Computed values

According to GGA-PBEsol, AuAsO4 [C2/c, No. 15] (remark: doubtful: it relaxed to a cell whose proportions differ from the given one's by over 8%) has a θD from the mean sound velocity of 195.2 K.

At the HSE level, Pt8CuAg3 [P-4m2] (remark: doubtful: it includes the strain energy of another functional's geometry) shows a formation enthalpy of 0.00 eV atom⁻¹.

According to HISS, SrSn2Te3 [C2/m, No. 12] has a calculated energy gap of 1.11 eV.

At the MS-B86bl level, Ca2PtP [Amm2, No. 38] shows a density of states within about 0.2 eV of the Fermi energy of 0.579 states/eV per atom and a Fermi velocity averaged over the Fermi surface of 3.023 10⁵ m/s.

At the HSE level, Cu incorporated on the Zn sublattice in Cd2Zn2S3Se [Fmm2, No. 42] (25% Cu) shows a calculated largest energy gap near the Fermi level of 1.955 eV and a calculated ε(lowest unoccupied) − ε(highest occupied) of 0.000 eV.

According to r²SCAN, a neutral Cu vacancy (6-fold site) in YCu4Ga [Cmmm, No. 65] (36-atom cell) has a density of states within about 0.4 eV of the Fermi energy of 0.476 states/eV per atom.

At the PBEsol+DMFT level, Y2ScRh3 [P4/mmm, No. 123] shows a largest paramagnetic-state d-shell local moment at long times of 0.070 Bohr magnetons, a largest instantaneous d-shell magnetic moment of 1.182 Bohr magnetons and a quasiparticle mass renormalization of 1.082.

According to BEEF-vdW, Y2Ni2Se [R-3m] has a net magnetization of 0.04 μB/atom.

At the vdW-DF-cx level, Mg3Ag2Ga4Al2 [P-3m1] shows a density of states within about 0.4 eV of the Fermi energy of 0.277 states/eV per atom.

According to GGA-PBEsol, a neutral Pt vacancy in Mg8Pt2Bi3 [Cmmm, No. 65] (26-atom cell, from the pure elements) has a defect formation enthalpy ΔHf of 2.92 eV.

According to r²SCAN, Nb2CoSi2 (0 1 0) [C2/m, No. 12] (7.3 Å film) has a specific surface energy of 2.87 J/m^2.

At the r²SCAN level, Na2LaSbTeS3 [Pm, No. 6] (remark: doubtful) shows a harmonic average of the effective mass of holes over crystal directions of 0.680 m₀.